Simulation summary

1. HgZn2S3(010) surface (space group No. 43): the study of adsorption in HSE06 (starting from r2SCAN's structures) adsorption energy of H by HSE06 0.89 eV
2. TlSe-type InGaTe2 (space group I4/mcm), (321) surface: RPBE surface energy 0.07 J/m2
3. Sc2Ti2O7 (space group No. 227): r2SCAN+D4 formation energy -3.55 eV/atom
4. Mn2Co3Si(10-12) surface (space group No. 164), slab: large: DFT-r2SCAN adsorption energy of H2O by r2SCAN -0.48 eV, adsorption energy of NH3 by r2SCAN -0.82 eV, adsorption energy of H2O less that of NH3 by r2SCAN 0.339 eV
5. Ca2Cd2Bi3 (space group No. 12): r2SCAN+rVV10 magnetic moment 0.00 μB/atom
6. Ni5Cu6 (space group No. 12): DFT-r2SCAN density 9.31 g/cm³, energy above competing phases 50 meV/atom, cohesive energy 4.19 eV/atom, states at Fermi level 0.82 per eV per atom
7. MnMo2S4 (space group C2/m): r2SCAN+rVV10 volume 16.9 Å³/atom
8. HfTe (space group No. 129): DFT-r2SCAN volume 25.8 Å³/atom
9. NiRuS4 (space group P21/c), interstitial C: DFT-r2SCAN volume that one added C atom takes up 13.6 Å³, change of the cell's net moment with one C atom added 0.00 μB
10. Ba4AgAuO6 (space group Cmcm): a fit to the RPA's screening (on r2SCAN's bands) inverse range of the screening 1.34 Å⁻¹
11. La6Ir3Ag (space group P21/m): DFT-r2SCAN magnetic moment 0.00 μB/atom
12. GeSi7O16 (space group P3121), (01-11) surface: DFT-r2SCAN surface energy 1.19 J/m2
13. calcite-type InBO3(10-14) surface (space group No. 167): DFT-r2SCAN (remark: on (10−14), next to In and O) barrier to splitting adsorbed H2 in r2SCAN 0.46 eV, barrier to splitting gaseous H2 in r2SCAN 0.314 eV, transition-state energy for splitting H2 in r2SCAN 0.31 eV
14. Zn2SnSiP4(110) surface (space group No. 82), atoms: as cut, against: water: r2SCAN+rVV10 semilocal ionisation energy 5.38 eV, semilocal electron affinity 3.95 eV, margin for making hydrogen at pH 7 without a hybrid 0.07 eV, margin for making oxygen at pH 7 without a hybrid 0.13 eV, limiting margin for splitting neutral water without a hybrid 0.07 eV
15. NpTi2O6 (space group No. 12): the Hubbard-I limit (on PBEsol, with multiplets scaled as the lanthanides' are) f ion's valence in the Hubbard-I limit 4, energy to bring an electron from the filled bands into the f shell, in the Hubbard-I limit 2.1 eV
16. LaTeI (space group No. 59): DFT-HSE06 calculated least direct gap 2.72 eV, calculated band gap with spin-orbit coupling 2.47 eV, density 4.44 g/cm³, energy above competing phases 34 meV/atom